rearranged OH-terminated amorphous Al2O3 after adsorption of 0.9 HF/nm², A = 1.11 nm² per surface cell by r²SCAN+rVV10 (remark: a rebuilt layer, which a real surface needn't reach; one patch of a glass that a learned potential made) → Q_Bader (mean) of added H bound to 1 O 0.64 e, average H–O distance for added H with 1 bonded O neighbours 0.999 Å